Q: What does PBE0-D3(BJ) on r²SCAN+rVV10 geometries give for the reaction Si-N + HBr → Si-Br + H-N of one molecule with one Si-N bond in a-Si<sub>2</sub>N<sub>2</sub>O (typical-bond average, N = 3) (remark: the same calculation in r2SCAN+rVV10 missed its lab check on reaction energies; a learned potential made the glass; many such bonds gave no path; at some sites the attacked bond doesn't fully break)?
A: The energy of reaction from the separated gas molecule and glass, negative when energetically favored is 1.63 eV.

Task: estimate the rev-vdW-DF2//r²SCAN+rVV10 result for H2O adsorbed on a full inhibitor layer of benzotriazole (bound by benzotriazole + NH2* → C6H4N3* + NH3; 3.4 per nm²) on amorphous Si<sub>3</sub>N<sub>4</sub> surface with 4.3 NH<sub>2</sub> nm⁻² and 4.3 NH nm⁻² (slab cell with a surface area of 1.16 nm²) (remark: r2SCAN+rVV10 missed its lab check on layers' densities and losses; one patch of a glass that a learned potential made; the slab has a lower form).
Answer: adsorption energy for molecular (undissociated) adsorption, negative if favorable -0.58 eV

Task: estimate the LDA result for lanthanum-doped wurtzite GaN (41.7% of cation sites) (zero stress, one Ga<sub>28</sub>La<sub>20</sub>N<sub>48</sub> special quasirandom structure (SQS), single-domain) (remark: not checked against measurements).
Answer: elastic constant C<sub>11</sub> 131 GPa, elastic constant C<sub>12</sub> 87 GPa, elastic constant C<sub>13</sub> 94 GPa, elastic constant C<sub>33</sub> 176 GPa and elastic constant C<sub>44</sub> 28 GPa

Task: estimate the ωB97M-V/C-PCM//B3LYP-D4 result for the aqueous cleavage of the Si-C bond of SiF3-CH3 (a cluster model of a low-k organosilicate) by NH2O⁻ (3 further explicit waters, etchant at 1 mol/L, associative path) (remark: this method missed its lab check).
Answer: free energy of the pre-reaction complex with respect to the isolated reactants at 25 °C 36.7 kJ mol⁻¹, ΔG at 25 °C from the separated reactants to the first transition state (Si–O bond formation with hydrogen transfer) 39.5 kJ mol⁻¹, ΔG of the first intermediate (adduct) vs. separated reactants at 25 °C -68.1 kJ mol⁻¹, Gibbs free energy of TS2 (Si–O bond formation with H transfer) relative to the separated reactants at 25 °C 71.5 kJ mol⁻¹, ΔG of the second intermediate vs. separated reactants (adduct, 25 °C) -26.9 kJ mol⁻¹ and Gibbs energy of the third transition state relative to the separated reactants (Si-C breaks and H transfer, 25 °C) 47.8 kJ/mol

Q: What does LDA give for perovskite BaTiO3 with 2 Ca for Ba in 8 formula units (one quasi-random cell, stress-free, space group P4mm, pseudocubic axes a ≤ b ≤ c) (remark: not checked against measurements; the perovskite cell's tilts and polarity may come from its cation order)?
A: The mean metal–anion–metal bridging angle between octahedra is 173.3 deg.

Q: What does r²SCAN+rVV10 give for the midpoint geometry between the AbA-BcB and AbA-CaC stacking orders of R-type bilayer MoSe<sub>2</sub> (-1% in-plane biaxial strain, sites labeled bottom to top, uppercase for anions and lowercase for cations) (remark: not checked against measurements)?
A: The energy measured from that of the AbA BcB registry is 14.29 meV per unit cell and the interlayer distance between facing atomic planes is 3.381 Å.

Q: What does ωB97X-D3(BJ) give for gaseous GaMe2(StBu)⁻ (doublet, anion of: (tert-butanethiolato)dimethylgallium)?
A: The zero-point energy is 5.285 eV.

Task: estimate the transition-state theory on r²SCAN+rVV10 result for the reaction MoF6 → MoF5* + F* at a full inhibitor layer of pyridine (bound by pyridine → C5H4N* + ½ H2; 4.5 per nm²) on bare TiN(100) slab (supercell area 1.78 nm², p<sub>gas</sub> = 10 Pa) (remark: not checked against measurements; each molecule is taken to wait as the bound ion; from a constrained structure, not a true saddle; the top may be a constrained point on the way into the layer; with estimated vibrations).
Answer: log10(k_−1/s⁻¹) for the reverse step at 400 °C 4.3

Task: estimate the r²SCAN ΔSCF on r²SCAN+rVV10 geometries result for an F atom (bonded to C; F-C 1.35 Å; one of 2 alike) of intact adsorbed hexafluorobutadiene on bare Ru(0001) (coverage 0.99 per nm²) (remark: not checked against measurements).
Answer: chemical shift ΔE<sub>b</sub> of the F 1s photoelectron line against C<sub>4</sub>F<sub>6</sub> vapour (F on C, 1.31 Å from its non-hydrogen neighbour) once the substrate's work function before adsorption is added -3.75 eV, initial-state part of the F 1s shift (relative to F bonded to C in gaseous C4F6, 1.31 Å from its heavy neighbour, after adding the adsorbate-free surface's work function) -1.00 eV and final-state (screening) part of the F 1s shift (relative to F bonded to C in gaseous C4F6, 1.31 Å from its heavy neighbour, after adding the adsorbate-free surface's work function) -2.75 eV

Task: estimate the r²SCAN + Boltzmann transport result for α-Ti<sub>3</sub>SiC<sub>2</sub> (remark: this method missed its lab check).
Answer: a-axis electron mean free path at 295 K, ρλ/ρ<sub>ph</sub> 8.81 nm, electron mean free path λ along c at 295 K, from the ρλ product and the phonon-limited resistivity 6.16 nm, current-weighted electron MFP along a at 295 K 10.1 nm and c-axis electron mean free path at 295 K (current-weighted average) 7.02 nm

Q: What does harmonic transition-state theory on rev-vdW-DF2 give for the reaction MoF6* + Al* → MoF5* + AlF* on Mo(110) (remark: this method missed its lab check on barriers; the barrier may be too low, as DFT didn't follow the whole path)?
A: The log10(k<sub>rev</sub>/s⁻¹) at 300 °C, per site at unit coverages is -11.4.

Q: What does ωB97M-V//r²SCAN+rVV10 give for (cyclopentadienyl)tris(dimethylamido)hafnium adsorbed on a full inhibitor layer of hexanethiol (bound by HexSH + OH* → C6H13S* + H2O; 4.2 per nm²), less one molecule per cell, on a-HfO<sub>2</sub> with a surface OH coverage of 6.7 per nm² (slab cell with a surface area of 1.19 nm²) (remark: not checked against measurements; one patch of a glass that a learned potential made; the reference layer relaxed to a lower form)?
A: The adsorption energy for molecular (undissociated) adsorption, negative if favorable is -1.07 eV.

Q: What does r2SCAN give for ZrO<sub>2</sub>:(Nb,N) in the polar Pca2₁ phase, 12.5% cation-site Nb and 6.25% anion-site N (relaxed lattice parameters and positions (zero stress), one Zr<sub>28</sub>Nb<sub>4</sub>O<sub>60</sub>N<sub>4</sub> SQS, no configurational averaging)?
A: The one third of the trace of the static dielectric tensor at fixed strain is 28.6, the static dielectric tensor component ε<sub>11</sub> at fixed strain, with 1 along the long axis a is 23.2, the static relative permittivity ε<sub>r</sub> along the b axis at constant strain is 30.5 and the static dielectric tensor component ε<sub>33</sub> at fixed strain, with 3 along the polar axis c is 32.1.

Task: estimate the dielectric-dependent range-separated hybrid r²SCAN result for interstitial Cr inside the layer in free-standing monolayer 2H-WSe2 (remark: the same atoms are lower as another defect; such values missed their lab check).
Answer: (2+/+) charge transition level above the VBM 0.17 eV, (2+/+) charge transition level below the CBM 2.41 eV, absolute (+2/+1) transition level (vacuum level = 0) -5.60 eV, (+/0) charge transition level above the VBM 1.10 eV, (+/0) charge transition level below the CBM 1.48 eV and absolute (+1/0) transition level (vacuum level = 0) -4.67 eV

Q: What does HSE06 on r²SCAN geometries give for a Zn atom (bonded to 4 O; 2.69 Å from the defect) at an O vacancy (charge +2; the missing O was bonded to 3 In and 1 Zn; nearest metals In at 2.3 Å, In at 2.7 Å, Zn at 2.7 Å, In at 2.8 Å and In at 3.4 Å) in amorphous In-Ga-Zn oxide (In:Ga:Zn = 5:1:3) (remark: such values missed their lab check; a learned potential made the glass; includes a lasting rearrangement of the glass; the sign means little, as η is near 1)?
A: The ⁶⁷Zn NQCC (C_Q) is -23.9 MHz.

Q: What does HSE06 (partly with r²SCAN force constants) + T-matrix and Boltzmann transport give for H<sub>i</sub> in GaP (net charge -1 per defect, number density 1 x 10^20/cm^3, scattering by free charge carriers excluded) (remark: the same calculation in r2SCAN missed its lab check on dopants that give free carriers; the defect's scattering is probably a little low)?
A: The average inverse relaxation time for phonon-defect scattering at 0.5 THz is 0.014 ns⁻¹, the average inverse relaxation time for phonon-defect scattering at 1 THz is 0.30 ns⁻¹, the average inverse relaxation time for phonon-defect scattering at 1.5 THz is 4.4 ns⁻¹, the average inverse relaxation time for phonon-defect scattering at 2 THz is 190 ns⁻¹ and the average inverse relaxation time for phonon-defect scattering at 3 THz is 55 ns⁻¹.

Q: What does HSE06 (partly with r²SCAN force constants) + T-matrix and Boltzmann transport give for Cu<sub>i</sub> in Si (net charge +1 per defect, number density 1 x 10^20/cm^3, scattering by free charge carriers excluded) (remark: the same calculation in r2SCAN missed its lab check on dopants that give free carriers)?
A: The lattice thermal conductivity κ<sub>L</sub> at 300 K for a boundary mean free path of 20 nm is 14.6 W/mK, the lattice thermal conductivity κ<sub>L</sub> at 300 K for a boundary mean free path of 100 nm is 29.8 W/mK and the lattice thermal conductivity κ<sub>L</sub> at 300 K for a boundary mean free path of 1000 nm is 47.2 W/mK.

Task: estimate the r2SCAN result for an O atom (bonded to 4 In; 3.47 Å from the defect) at an O vacancy holding one H (charge +1; as H on metal; the missing O was bonded to 3 In and 1 Zn; nearest metals Zn at 1.9 Å, In at 2.2 Å, In at 2.4 Å, In at 2.6 Å and In at 3.5 Å) in amorphous phase of In-Ga-Zn-O with 2:1:1 cation stoichiometry (remark: such values missed their lab check; a learned potential made the glass; the sign means little, as η is near 1).
Answer: ¹⁷O quadrupole coupling constant (C_Q) 1.80 MHz and asymmetry η<sub>Q</sub> of the quadrupole coupling tensor 0.95

Q: What does r2SCAN give for an O atom (neighbours Ga at 1.87 Å (which has 4 O), Ga at 1.89 Å (4 O), Zn at 2.10 Å (4 O); 2.52 Å from the defect) at an O vacancy holding one H (charge -1; as H on metal; the missing O was bonded to 2 Ga and 1 Zn; nearest metals Zn at 1.2 Å, Ga at 1.8 Å, Ga at 2.2 Å, Zn at 3.1 Å and Zn at 3.6 Å) in amorphous In-Ga-Zn oxide (In:Ga:Zn = 1:3:2) (remark: not checked against measurements; a learned potential made the glass; metals trap two of the electrons, and in HSE06 such forms are almost never as stable as charge +1; includes a lasting rearrangement of the glass; without the cell's charged background, about 0.2 eV higher per unit of positive charge; with the core hole its sign may differ)?
A: The O 1s BE shift (initial state only) vs. mean O BE of the defect-free film is 0.16 eV and the initial-state oxygen 1s core-electron binding energy minus that of the same atom without the defect is 0.96 eV.

Task: estimate the harmonic transition-state theory on rev-vdW-DF2 result for the reaction Al(Me-amd)I* → AlI* + Me-amd* on Al/Ni-terminated NiAl(110) (Me-amd: N,N'-dimethylacetamidinate) (remark: this method missed its lab check on barriers; only an estimate, as no saddle converged).
Answer: log10 of the forward rate coefficient in s⁻¹ at 200 °C 5.8, log10 of the forward rate coefficient in s⁻¹ at 300 °C 6.8, log10 of the forward rate coefficient in s⁻¹ at 400 °C 7.5 and log10(k<sub>rev</sub>/s⁻¹) at 300 °C, per site at unit coverages 12.2

Task: estimate the rev-vdW-DF2 result for Mg_Cu in the outermost atomic layer of Cu(100) (remark: this method missed its lab check on pure metals).
Answer: substitutional formation energy E<sub>form</sub> (Mg supplied by solid magnesium, Cu removed to solid copper) -0.77 eV and energy change on moving the impurity to this site from an equivalent site 5.4 Å below the surface -0.64 eV

Task: estimate the r²SCAN-D4//ωB97X-D3(BJ) result for the gas-phase reaction e + TeH(SiH<sub>3</sub>) → Te(SiH<sub>3</sub>) + H⁺ + 2e (remark: not checked against measurements).
Answer: thermochemical onset at 0 K 16.28 eV

Task: estimate the r2SCAN result for an O atom (bonded to 1 Ga and 3 Zn; 3.39 Å from the defect) at interstitial H (charge -1; as H on metal; nearest metals Zn at 1.7 Å, In at 1.9 Å, Zn at 2.7 Å, In at 2.9 Å and Ga at 3.3 Å) in amorphous InGaZnO<sub>4</sub> (remark: not checked against measurements; a learned potential made the glass; usually not the lowest form at this charge; includes a lasting rearrangement of the glass; without the cell's charged background, about 0.2 eV higher per unit of positive charge; with the core hole its sign may differ).
Answer: O 1s BE shift (initial state only) vs. mean O BE of the defect-free film 0.20 eV and initial-state oxygen 1s core-electron binding energy minus that of the same atom without the defect -0.25 eV

Task: estimate the ωB97X-D3(BJ) result for gaseous Rh(NH2)⁻ (doublet, anion of: amidorhodium).
Answer: harmonic normal-mode frequency no. 1 of 6 counted from the lowest 483 cm^-1, harmonic normal-mode frequency no. 2 of 6 counted from the lowest 627 cm^-1, harmonic normal-mode frequency no. 3 of 6 counted from the lowest 736 cm^-1, harmonic normal-mode frequency no. 4 of 6 counted from the lowest 1546 cm^-1, harmonic normal-mode frequency no. 5 of 6 counted from the lowest 3419 cm^-1 and harmonic normal-mode frequency no. 6 of 6 counted from the lowest 3500 cm^-1